Calculated properties

According to HSE06, a nearest-neighbor Sb(Si)–Se(Si) pair in Si (elemental silicon) (lowest-energy configuration for each charge state) (remark: the pair may not be bound; a charge isn't stable at this strain) has a transition level above the valence band top at a hydrostatic volume change of -1.5% (+2/+1) of -0.016 eV, a transition level above the valence band top at -2% biaxial strain in the (001) plane in the most favourable orientation (+2/+1) of -0.130 eV, a transition level above the valence band top at +2% biaxial strain in the (001) plane in the most favourable orientation (+2/+1) of -0.122 eV, a transition level above the valence band top at -1% strain under uniaxial stress along [110] in the most favourable orientation (+2/+1) of -0.087 eV and a transition level above the valence band top at +1% strain under uniaxial stress along [110] in the most favourable orientation (+2/+1) of -0.032 eV.
According to r2SCAN+rVV10//rev-vdW-DF2, SiH2Cl2* → SiHCl2* + H* on Si-terminated PtSi(011) (b < a < c) with 17.7 Pt nm⁻² preadsorbed (in-plane cell area 1.58 nm²) (remark: the same calculation in rev-vdW-DF2 missed its lab check on clean surfaces' barriers) has an energy of the transition state relative to the gas-phase reactant of -0.80 eV.
According to r2SCAN on HSE06 geometries, the W(i) defect in GaAs (gallium monoarsenide) (charge +2, spin 1, about C3v symmetry, nucleus: Ga with 4 As at 2.38 to 2.53 Å and 1 W at 2.69 Å, 2.69 Å from the atom with the most spin, mean of 3 alike) has a net spin on the atom (in its Voronoi cell) of 0.022 electrons.
At the r2SCAN level, platinum at the coincidence-lattice interface between the (110) face of Mo and the (001) face of TiN (areal solute density 1/0.84 nm⁻², commensurate 12:10 surface cells, θ = 26.2°, ε(TiN) = -1.9%, -4.1%) (remark: this method missed its lab check; an idealized interface, with no sites tried inside the TiN; the fracture surfaces are metastable) shows a Rice-Wang change in the work of separation per solute atom (negative if embrittling) (solute on the TiN fracture surface) of 2.49 eV and a change in the work of separation per area (solute on the TiN fracture surface) of 0.47 J/m².
According to PBEsol on HSE06 geometries, a nearest-neighbor V(O)–V(Si) pair in ZrSiO4 (zirconium(IV) silicate) in I41/amd (charge -1, spin 1/2, about C1 symmetry, nucleus: O with 2 Zr at 2.07 to 2.15 Å and 1 O at 2.23 Å, with the most spin) (remark: this charge is never the stable one) has an isotropic ¹⁷O hyperfine coupling a of -39.8 MHz, an axial ¹⁷O hyperfine coupling b (A∥ = a + 2b) of -112 MHz, a quadrupole coupling eQVzz/h of ¹⁷O of -12.3 MHz and a net spin on the atom (in its Voronoi cell) of 0.762 electrons.
At the harmonic transition-state theory on optB88-vdW//rev-vdW-DF2 level, WOCl4(ads) → WCl4(ads) + O(ads) on WSi2(112) (tetragonal, Si termination, W precoverage 18.5 nm⁻²) (in-plane cell area 1.24 nm²) (remark: the same calculation in rev-vdW-DF2 missed its lab check on clean surfaces' barriers; an adsorbed state may be short-lived; it may split as it lands; the barrier may be far too high, as the path may not begin at the reactant's lowest pose; the saddle has no imaginary mode on a rigid slab; the layer is metastable; may be too fast, as any rise to the separated fragments isn't counted; further bonds break past the saddle) shows a log10 of the forward rate constant in s⁻¹ (200 °C) of 6.0, a log10 of the forward rate constant in s⁻¹ (300 °C) of 7.2 and a log10 of the forward rate constant in s⁻¹ (400 °C) of 8.0.
At the RPBE on r2SCAN+rVV10 geometries level, one lead atom on an unsupported, defect-free monolayer of 1H-MoSe2 (remark: not checked against measurements; assumes that the spin changes freely) shows a barrier to pass through the sheet from where it lands of 5.87 eV.
At the r2SCAN+rVV10 level, one H2O molecule in BSG oxide with a 4:15 B-to-Si atomic ratio (simulation cell Si30B8O72) (at rest in the deepest energy well of a single cell, centered 2.04 Å from the closest atom of the undisturbed matrix, with a closest contact of 1.63 Å between O and B) (remark: the glass is a bond-switching model) shows a harmonic wavenumber of the guest with the glass held still (highest mode) of 3550 cm-1, a harmonic wavenumber of the guest with the glass held still (2nd highest mode) of 3300 cm-1, a harmonic wavenumber of the guest with the glass held still (3rd highest mode) of 1640 cm-1, a harmonic wavenumber of the guest with the glass held still (4th highest mode) of 950 cm-1, a harmonic wavenumber of the guest with the glass held still (5th highest mode) of 870 cm-1 and a harmonic wavenumber of the guest with the glass held still (6th highest mode) of 540 cm-1.
At the TASK on r2SCAN geometries level, the 4H polytype of SiC (P6₃mc) with thallium substituted for 6.25% of its carbon atoms (3.0×10²¹ dopants per cm³) (ordered array of neutral impurities on hexagonal (h) sites, 4 nearest-neighbor Si, pure host's r2SCAN lattice, local symmetry 3m, spin-orbit coupling neglected) (remark: not checked against measurements; the structure may be peculiar to so small a cell; another form is close in energy, and other methods may prefer it) shows a shift of the valence band edge on doping (aligned at the host's cores) of -0.314 eV, a spectral weight kept by the valence band edge of 71 % and a share of the valence band edge on Tl of 0.3 %.
At the rev-vdW-DF2 level, the band of the antisymmetric C-H stretch of CH3 bonded to C (the higher in wavenumber of 2 such; one mode per cell) at the reacting site after the step O-MoCl4* + BEt3 → O-MoEtCl3* + BEt2Cl (earlier: MoCl5 binds at O-H and loses Cl as HCl) on Q³ α-cristobalite SiO2(101) surface (4.9 SiOH nm⁻²) (in-plane cell area of 1.6 nm²) (remark: not checked against measurements; the product may have lower forms) shows an infrared intensity (per cell, field normal to the surface) of 0.1 km/mol.
According to HSE06 on r2SCAN geometries, Sn-doped GaN (P63mc, 2.78% of N sites substituted, 1.2×10²¹ cm⁻³) (neutral dopants in a periodic supercell, undoped r2SCAN lattice parameters, without SOC) (remark: not checked against measurements) has a calculated band gap of the undoped host of 3.199 eV and a calculated change in the band gap on doping (between the host-like band edges) of 0.179 eV.
At the PBEsol level, the band of the antisymmetric C-H stretch of CH3 bonded to N (2 modes per cell) at the reacting site after the step SiMe3(NMe2) → SiMe3* + NMe2* on bare (111)-oriented Al (in-plane cell area of 1.1 nm²) (remark: not checked against measurements; the product may have lower forms) shows an infrared intensity (per cell, field normal to the surface) of 14 km/mol.
At the RPBE on r2SCAN geometries level, one impact of a neutral 50 eV Ar atom on β-phase Si3N4(0001), clean and reconstructed (at normal incidence, aiming point 0.1 Å from the highest-lying atom (N), impact line 0.10 Å from top N and 1.47 Å from Si 0.6 Å deeper than the top, slab temperature 0 K, at the maximum of the force on the projectile) (remark: not checked against measurements; one trajectory, not a mean) shows a potential energy (relative to the slab at rest and the projectile far away) of 18.03 eV.
At the r2SCAN level, interstitial hydrogen close to the interface between Al2O3 and Al0.25Ga0.75N(0001) (5.1 Å into amorphous Al2O3 from interface 1, Ga face (0001) of Al0.25Ga0.75N against Al2O3, bonded to 1 O at charge +1 and to 2 Al at charge -1) (remark: one site in one model; the H stays a proton, with its electrons on the stack's own atoms; its depth differs with its charge; the same calculation in HSE06 missed its lab check) shows an effective correlation energy U (charge 0) of -3.29 eV.
At the r2SCAN+rVV10//rev-vdW-DF2 level, the loss of one H atom from adsorbed H2O to the Mo(110) surface, leaving OH* and H*, at a PF3 precoverage of 3.6 per nm² (in-plane cell area 1.12 nm²) (remark: the same calculation in rev-vdW-DF2 missed its lab check on clean surfaces' barriers) shows an activation barrier from the adsorbed reactant of 0.57 eV, a reverse activation barrier from the separately adsorbed products of 1.97 eV and an energy of the transition state less that on the clean surface, both relative to the gas of -0.10 eV.
According to r2SCAN, a nearest-neighbor Mg(Al)–H(i) pair in theta-aluminum(III) oxide (charge 0, C1 symmetry, atom: the defect's H, with 1 O as neighbours) has a single-atom (Einstein) wavenumber (stiffest axis, with all other atoms held) of 3201 cm-1, a single-atom (Einstein) wavenumber (middle axis, with all other atoms held) of 1204 cm-1 and a single-atom (Einstein) wavenumber (softest axis, with all other atoms held) of 696 cm-1.